- zircon-type lutetium vanadate [I41/amd]: r²SCAN+D4 ΔEf -3.29 eV per atom
- manganese monouranate [Imma]: r²SCAN+U ΔEf -2.99 eV per atom
- LiAlSe2 [I-42d]: r²SCAN+rVV10 ΔEf -1.25 eV per atom
- Mo2OsB2 [Pnnm]: r²SCAN ΔEf -0.37 eV per atom
- ZrW2 [Fd-3m]: r²SCAN ΔEf -0.14 eV per atom
- WMoB [Fmmm]: r²SCAN ΔEf -0.31 eV per atom
- LiDyO2 [Pnma]: r²SCAN0 ΔEf -3.22 eV per atom
- Ag2HgGeTe4 [I-4]: HSE06 ΔEf -0.20 eV per atom
- SrSn2P2 [R-3m]: vdW-DF-cx ΔEf -0.57 eV per atom
- Y6RuO12 [R-3]: r²SCAN ΔEf -3.28 eV per atom
- Ag4(SO4)Te [P213]: r²SCAN ΔEf -0.75 eV per atom
- orthorhombic inverse perovskite Ca3GeO [Pnma]: r²SCAN ΔEf -1.74 eV per atom